DFT results

We ran r2SCAN on Al1 B1 In1 Sb3 (space group No. 8) (Cm ordered phase, 57% dissimilar pairs) (remark: doubtful: it includes the strain energy of another functional's geometry) and found that its ΔE relative to the Cm ordered structure (71% unlike pairs) is 7.505 meV atom⁻¹.
We ran optB86b-vdW on BeCuGaSe3 (space group Cm) (Cm order with 57% unlike pairs) (remark: doubtful: it includes the strain energy of another functional's geometry) and found that its ΔE relative to the Cm ordered structure (71% unlike pairs) is 30.85 meV atom⁻¹.